At the r2SCAN+rVV10 on rescaled r2SCAN geometries level, He bound to the Si vacancy in RuSi (space group Pm3̄m, cubic) (remark: not checked against measurements) shows a log₁₀(N_vac/N_host) for a trapped He fraction of 0.5 at T = 100 °C of -62.1, a log₁₀(N_vac/N_host) for a trapped He fraction of 0.5 at T = 400 °C of -34.3 and a log₁₀(N_vac/N_host) for a trapped He fraction of 0.5 at T = 800 °C of -21.4.